First-principles data

formula; case; theory; remark; result
H₃O⁺-assisted hydrolysis of Si(CH₃)₃–OSiH₃ (a cluster mimicking low-k organosilica) at the Si–O bond in water; adduct-free direct pathway, 1 M etchant, 3 added explicit waters; ωB97M-V/C-PCM//B3LYP-D4; "this method missed its lab check; probably too high, as the hydronium must stay beside the bond"; "Gibbs energy of activation at 25 °C taken as the largest increase from the reactants or any preceding minimum 98.4 kJ/mol; per-bond log10 TST rate (rate in s⁻¹) for 1 M etchant at T = 25 °C -4.4"
ethylenediamine-assisted hydrolysis of the Si–N bond in the silicon nitride cluster model Si(NH₂)₃-N(SiH₃)₂ in aqueous solution; with 3 extra explicit solvent waters and 1 molar etchant, a second alternative (associative) to the lowest-lying pathway found; ωB97M-V/SMD//B3LYP-D4; "this method missed its lab check; ωB97M-V's Si-N barriers are far below those from measured etch rates"; Gibbs energy of activation at 25 °C taken as the largest increase from the reactants or any preceding minimum 88.8 kJ/mol
aqueous cleavage of the Si-O bond of SiF2-O in the ring SiF2O(SiH2O) (a cluster model of strained SiO2) by water; associative pathway in pure water, 3 extra explicit H2O; ωB97M-V/SMD//B3LYP-D4; "this method missed its lab check; rough, as its top isn't a saddle"; "Gibbs energy of activation at 25 °C taken as the largest increase from the reactants or any preceding minimum 25.7 kJ/mol; log10 of the pseudo-first-order Eyring rate constant per bond in s⁻¹ at 25 °C in pure water 8.3"
rupture of the Si–N linkage of Si(NH₂)₃-NH₂, a molecular model of silicon nitride, by HF together with HCl in aqueous medium; 1 M pre-complexed etchant, +3 explicit H2O, associative route; ωB97M-V/SMD//B3LYP-D4; "this method missed its lab check; ωB97M-V's Si-N barriers are far below those from measured etch rates"; "Gibbs energy of activation at 25 °C taken as the largest increase from the reactants or any preceding minimum 41.3 kJ/mol; common logarithm of the transition-state theory (TST) rate per bond per second with 1 molar pre-associated etchant at 25 °C 5.6"
F⁻ attack on a GeH₃-SiH₃ cluster representing SiGe with Ge–Si bond rupture in aqueous medium; adduct-free direct pathway, 1 M etchant, 3 added explicit waters; r2SCAN-D4/SMD//B3LYP-D4; "this method missed its lab check; ωB97M-V's barriers for Ge and SiGe are far above those from measured etch rates"; "Gibbs energy of activation at 25 °C taken as the largest increase from the reactants or any preceding minimum 164.2 kJ/mol; per-bond log10 TST rate (rate in s⁻¹) for 1 M etchant at T = 25 °C -16.0"
the aqueous cleavage of the Si-N bond of Si(NH2)3-NHSi(CH3)3 (a cluster model of SiCN) by OH⁻; 3 further explicit waters, etchant at 1 mol/L, associative path; r2SCAN-D4/SMD//B3LYP-D4; "this method missed its lab check; ωB97M-V's Si-N barriers are far below those from measured etch rates"; "Gibbs energy of activation at 25 °C taken as the largest increase from the reactants or any preceding minimum 69.5 kJ/mol; per-bond log10 TST rate (rate in s⁻¹) for 1 M etchant at T = 25 °C 0.6"
the aqueous cleavage of the Si-N bond of Si(NH2)2F-NH2 (a cluster model of silicon nitride) by HF with H3O⁺; 3 further explicit waters, etchant at 1 mol/L, its parts already together, an alternative to the lowest path found, associative path; PBE0-D3(BJ)/SMD//B3LYP-D4; "this method missed its lab check; ωB97M-V's Si-N barriers are far below those from measured etch rates"; Gibbs energy of activation at 25 °C taken as the largest increase from the reactants or any preceding minimum 57.0 kJ/mol
aqueous cleavage of the Ga-O bond of [Ga(OH)3-OSi(OH)3]⁻ (a cluster model of a silicate of Ga) by H2O2 (keeping its O-O bond); 3 additional explicit water molecules, 1 M etchant, pathway in which the metal first binds the incoming group; ωB97M-V/SMD//B3LYP-D4; "this method missed its lab check; the metal has fewer neighbors than in many solids, so may react far more easily than its film; the metal may hold too few waters; ωB97M-V's barriers on metals are below measured ones; forms with a further bridge, which can be much lower, were left out"; "Gibbs energy of activation at 25 °C taken as the largest increase from the reactants or any preceding minimum 66.9 kJ/mol; per-bond log10 TST rate (rate in s⁻¹) for 1 M etchant at T = 25 °C 1.1"